{"formula": "Ta5NbN6", "sg": "Cm", "case": "Vac_Ta× (site 3 of 4), 24-atom cell, μi = μi(pure element)", "xc": "PET-OMat-S (machine-learned potential)", "formation enthalpy [eV]": 3.37}
{"formula": "chalcopyrite zinc germanium phosphide", "sg": "I-42d", "case": "Ge_P×, 32-atom cell, μi = μi(pure element)", "xc": "DFT-PBE", "formation enthalpy [eV]": 1.27}
{"formula": "SiO2", "sg": "P6322", "case": "neutral O interstitial, 36-atom cell, O-rich", "xc": "MACE-MPA-0 (machine-learned potential)", "formation enthalpy [eV]": 2.51}
{"formula": "SnGeSb2Te5", "sg": "Cm", "case": "Te_i×, 36-atom cell, μi = μi(pure element)", "xc": "DFT-PBEsol", "remark": "doubtful", "formation enthalpy [eV]": 0.51}